First-principles data

HSE06-D3(BJ)//r2SCAN+rVV10 gives the ligand transfer F* + Al(CH3)3 → CH3* + AlF(CH3)2, which hands CH3 to a top Hf atom (originally bonded to 6 F) on amorphous HfF4 (1.39 nm² cell) (remark: not checked against measurements; one site of one small amorphous model) an energy of the most stable bound configuration located relative to reactants at infinite separation of -1.64 eV and an energy of the separated products relative to the most strongly bound state found of 1.79 eV.

ωB97M-V//r2SCAN+rVV10 predicts that the ligand transfer F* + BCl3 → Cl* + BFCl2, which hands Cl to a top Zn atom (originally bonded to 4 F and 1 O) on fluorinated wurtzite ZnO(10$\bar{1}$0) with 11.9 F/nm² (1.34 nm² cell) (remark: not checked against measurements; the surface is metastable, as it has a lower form) has an energy of the most stable bound configuration located relative to reactants at infinite separation of -2.05 eV and an energy of the separated products relative to the most strongly bound state found of 0.91 eV.

r2SCAN+rVV10 predicts that the ligand transfer F* + B(CH3)3 → CH3* + BF(CH3)2, which hands CH3 to a top In atom (originally bonded to 6 F) on InF3(01-12) (1.17 nm² cell) (remark: not checked against measurements) has an energy of the most stable bound configuration located relative to reactants at infinite separation of -1.08 eV and an energy of the separated products relative to the most strongly bound state found of 1.13 eV.

RPBE//r2SCAN+rVV10 predicts that the ligand transfer F* + Zn(CH3)2 → CH3* + ZnF(CH3), which hands CH3 to a top Al atom (originally bonded to 2 O and 2 F) on non-crystalline Al$_{2}$O$_{3}$ with 7.2 F atoms per square nanometre (1.11 nm² cell) (remark: not checked against measurements; one patch of a glass that a learned potential made; the surface is metastable, as it has a lower form) has an energy of the most stable bound configuration located relative to reactants at infinite separation of -0.17 eV and an energy of the separated products relative to the most strongly bound state found of 0.88 eV.

RPBE//r2SCAN+rVV10 gives the ligand transfer F* + BCl3 → Cl* + BFCl2, which hands Cl to a top Ca atom (originally bonded to 7 F) on CaF2(111) (1.52 nm² cell) (remark: not checked against measurements) an energy of the most stable bound configuration located relative to reactants at infinite separation of -0.71 eV and an energy of the separated products relative to the most strongly bound state found of 0.18 eV.

HSE06-D3(BJ)//r2SCAN+rVV10 gives the ligand transfer F* + HCl → Cl* + HF, which hands Cl to a top Y atom (originally bonded to 8 F) on YF3(010) (1.66 nm² cell) (remark: not checked against measurements) an energy of the most stable bound configuration located relative to reactants at infinite separation of -0.81 eV and an energy of the separated products relative to the most strongly bound state found of 0.82 eV.

RPBE//r2SCAN+rVV10 gives the ligand transfer F* + GaCl3 → Cl* + GaFCl2, which hands Cl to a top In atom (originally bonded to 3 O and 3 F) on F-covered bixbyite In$_{2}$O$_{3}$(111) with 3.4 F atoms per nm² (1.78 nm² cell) (remark: not checked against measurements) an energy of the most stable bound configuration located relative to reactants at infinite separation of -0.86 eV and an energy of the separated products relative to the most strongly bound state found of 1.01 eV.

r2SCAN+rVV10 predicts that the ligand transfer F* + HCl → Cl* + HF, which hands Cl to a top Sc atom (originally bonded to 5 F) on 5-fold site on the ScF$_{3}$(100) surface (1.62 nm² cell) (remark: not checked against measurements) has an energy of the most stable bound configuration located relative to reactants at infinite separation of -1.36 eV and an energy of the separated products relative to the most strongly bound state found of 1.40 eV.

ωB97M-V//r2SCAN+rVV10 gives the ligand transfer F* + BCl3 → Cl* + BFCl2, which hands Cl to a top La atom (originally bonded to 9 F; already with 2 Cl in place of as many F) on LaF$_{3}$(0001) (1.33 nm² cell) (remark: not checked against measurements) an energy of the most stable bound configuration located relative to reactants at infinite separation of -2.05 eV.

RPBE//r2SCAN+rVV10 gives the ligand transfer F* + BBr3 → Br* + BFBr2, which hands Br to a top Li atom (originally bonded to 5 F) on LiF(100) (1.18 nm² cell) (remark: not checked against measurements) an energy of the most stable bound configuration located relative to reactants at infinite separation of -0.08 eV and an energy of the separated products relative to the most strongly bound state found of -0.06 eV.